Computed values

[PET-OMAD-S (machine-learned potential)] Ca2SnSb (space group Amm2): formation energy from the elements = -0.8 eV per atom
[PET-OMat-S (machine-learned potential)] Ta2NbMoP4 (space group Pm): formation energy from the elements = -0.8 eV per atom
[PBE] SnCoGe (space group Pbca): formation energy from the elements = -0.1 eV per atom
[r²SCAN] Be3Cd2Zn2Te7 (space group R3m) (remark: doubtful: it includes the strain energy of another functional's geometry): formation energy from the elements = -0.5 eV per atom